Computed values

Q: What does rev-vdW-DF2 give for a (311) film of Au (about 9 Å thick, with Al for the outermost Au)?
A: The density of states within about 0.2 eV of the Fermi level is 0.369 states/eV per atom.

Task: estimate the PBE result for a (010) slab of Ga2InAs3 (Imm2, No. 44) (12.5 Å film).
Answer: calculated smallest direct gap 0.673 eV

Q: What does LDA give for a neutral In interstitial in CuPt-ordered InGaAs2 (R3m) (28-atom cell, from the pure elements) (remark: doubtful: it includes the strain energy of another functional's geometry)?
A: The formation energy is 2.64 eV.

Task: estimate the PET-OMAD-S (machine-learned potential) result for CsRbCd8As6 (P2/m).
Answer: formation energy -0.21 eV/atom

Q: What does PBE give for ordered BaSe0.5S1.5 (P1, No. 1)?
A: The longitudinal speed of sound in a polycrystal is 3.573 km/s, the transverse speed of sound in a polycrystal is 1.814 km/s and the elastic Debye temperature is 192.8 K.

Q: What does PBEsol give for neutral antisite Se on the Hg sublattice (SeHg) in Zn2HgSeTe2 (Cm, No. 8) (under +4.5% of biaxial strain in the (10-10) plane (on the ordered crystal's own axes), 24-atom cell)?
A: The mean outward shift of the defect site's first shell of neighbours is -0.003 Å and the largest shift of a host atom is 0.264 Å.

Q: What does PET-OMat-S (machine-learned potential) give for the neutral Al vacancy (VAl) (next to 3 Al, 1 Ga and 8 Ti) in ordered TiGa0.25Al0.75 (Cmmm, No. 65) (32-atom cell, from the pure elements)?
A: The formation energy is 2.48 eV.

Task: estimate the r2SCAN result for a 2D slab of ZrHf2S4Se2 (C2/m, No. 12) (2 layers) (remark: doubtful).
Answer: electron effective mass 0.48 m_e

Q: What does PBE give for neutral antisite Bi on the Zr sublattice (BiZr) in half-Heusler BiCoZr (48-atom cell)?
A: The mean outward shift of the defect site's first shell of neighbours is 0.040 Å and the largest shift of a host atom is 0.065 Å.

Task: estimate the PBEsol result for LiAc4HgGe2 (R-3m).
Answer: density of states within about 0.4 eV of the Fermi level 0.845 states/eV per atom

Q: What does PBEsol give for a (11-20) slab of ordered Hg0.5Zn0.5S0.5Se0.5 (P3m1, No. 156) (8.1 Å film)?
A: The ionization potential is 5.80 eV.

Task: estimate the PBE result for NaFeAs (P4/nmm).
Answer: density of states within about 0.4 eV of the Fermi level 0.638 states/eV per atom